First-principles data

| Formula | System | Method | Remark | Result |
|---|---|---|---|---|
| a free-standing (101) film of 5 cation layers cut from tetragonal (P42/nmc) HfO2 | indexed on a 3.6 × 3.6 × 5.2 Å cell, with 1 NH3 taken up on each face per 45 Å² cell | one-shot HSE06 on r2SCAN+rVV10 orbitals and geometries | not checked against measurements; it may have no barrier to the lower form; sensitive to the arrangement of H; only metastable; the k-mesh can miss a band edge | ionization energy averaged over both surfaces 6.52 eV; EA (average of both surfaces) 0.56 eV; calculated electronic band gap (counting any surface states) 5.96 eV |
| Pca2_1 Hf0.5Zr0.5O2 (111) slab in vacuum (8 cation layers) | [001] polar axis, Hf and Zr on alternating atomic planes, adsorption of 4 H2O per face plus transfer of 1 H⁺ from the positive to the negative face in each 45 Å² cell | one-shot HSE06 on r2SCAN+rVV10 orbitals and geometries | this method missed its lab check; some molecules are loosely bound and turn easily; sensitive to the arrangement of H; the k-mesh can miss a band edge | ionization energy from the bulk VBM at the positive polar surface 7.12 eV; IP (bulk VBM, P⁻ surface) 5.86 eV |
| Pca2_1 ZrO2 (011) slab in vacuum (8 cation layers) | c-axis polarization, 1 HCl added to each side of the slab, in-plane cell area 38 Å² | r2SCAN+rVV10 | not checked against measurements; it may have no barrier to the lower form; sensitive to the arrangement of H; only metastable; the k-mesh can miss a band edge | ionization potential of the positively poled surface 6.36 eV; ionisation energy at the polarisation's negative face 8.18 eV; E_vac − E_CBM at the positive polar face 3.52 eV; electron affinity E_vac − E_C on the side with negative bound polarization charge 5.35 eV; calculated electronic band gap (counting any surface states) 2.83 eV |